Calculated properties

At the r2SCAN+rVV10 level, LiAu$_{3}$ZrTe$_{4}$ (space group P$\bar{4}$3m) shows a principal component of the electric field gradient at the lithium site of 0.00 ×10²¹ V/m², a principal component of the electric field gradient at the zirconium site of 0.00 ×10²¹ V/m², a principal component of the electric field gradient at the tellurium site of -22.2 ×10²¹ V/m² and a Te quadrupolar asymmetry parameter η$_{Q}$ of 0.00.

At the r2SCAN level, Zr$_{2}$TiIr$_{9}$ (space group P4/mmm) shows a principal component of the electric field gradient at the zirconium site of 0.06 ×10²¹ V/m², a Zr quadrupolar asymmetry parameter η$_{Q}$ of 0.00, an absolute value of the nuclear quadrupole coupling constant of zirconium of 0.251 MHz, a highest-frequency Zr NQR line of 0.075 MHz, a principal component of the electric field gradient at the titanium site of -0.29 ×10²¹ V/m² and a Ti quadrupolar asymmetry parameter η$_{Q}$ of 0.00.